OsHCl$_6$ in #12, Mn dopant on an Os site (Mn$_\text{Os}$), 1 in 4 by PBEsol+SOC (remark: doubtful: the moment doesn't fit the electron count, so bands are partly filled on this k-mesh) => net spin magnetisation per cell 1.174 Bohr magnetons, maximum site-projected spin moment 2.635 Bohr magnetons, magnitude of the largest atomic orbital magnetic moment 0.125 Bohr magnetons